{"compound": "LiSrAs", "space_group": "Pnma", "method": "HSE", "calculated least direct gap [eV]": 1.73, "calculated band gap with spin-orbit coupling [eV]": 1.66}
{"compound": "diamond-cubic Ge", "space_group": "Fd-3m", "system": "no spin", "method": "r²SCAN", "formation energy [eV/atom]": 0.00}
{"compound": "InSiTe3", "space_group": "P-31m", "method": "vdW-DF-cx", "density [g/cm³]": 5.75, "energy above competing phases [meV/atom]": -51}
{"compound": "Zr9Mo4O3", "space_group": "P63/mmc", "method": "r²SCAN", "volume [Å³/atom]": 17.2}
{"compound": "Mg2O(SO4)", "space_group": "C2/m", "method": "G₀W₀@r2SCAN, before the exciton", "calculated band gap by G0W0, before the exciton [eV]": 8.32}
{"compound": "Ba3GeO4", "space_group": "Pmn21", "method": "r²SCAN", "magnetic moment [μB/atom]": 0.00}
{"compound": "(10-10) ScFeGe surface", "space_group": "P-62m", "method": "r²SCAN", "remark": "on (10−10), C next to Sc, H to Fe and Sc", "barrier to splitting gaseous CH4 in r2SCAN [eV]": 0.635, "barrier to splitting adsorbed CH4 in r2SCAN [eV]": 0.95, "transition-state energy for splitting CH4 in r2SCAN [eV]": 0.63, "energy of CH4's fragments side by side in r2SCAN [eV]": -0.25}
{"compound": "Hg7Zn24GeSe32", "space_group": "Cm", "method": "HSEsol", "calculated band gap with spin-orbit coupling [eV]": 1.11, "density [g/cm³]": 6.08, "energy above competing phases [meV/atom]": 25}